HfN in P63/mmc, (10-10) surface, 5.4 Å film
functional: SevenNet-0 (machine-learned potential)
surface energy σ: 1.85 J/m2

(100) MgAg2GeS4 surface in I-4, no. 82, film thickness 14.1 Å
functional: HISS
calculated band-gap energy: 2.71 eV

cobalt aluminum germanide (Co6AlGe) in P4/mmm, no. 123, neutral vacant Co site (site 3 of 3), 32 atoms per supercell
functional: r²SCAN
near-Fermi-level density of states (DOS, window half-width ≈ 0.4 eV): 0.680 states/eV per atom
spin polarisation near the Fermi level: -53.66 %
total spin magnetic moment of the cell: 34.49 μB
max. atomic spin moment ms: 2.058 μB

cesium potassium sodium selenide (CsKNa2Se2) in P21/m, no. 11
functional: HSE06
average distance between Se and its 4 nearest neighbours: 2.946 Å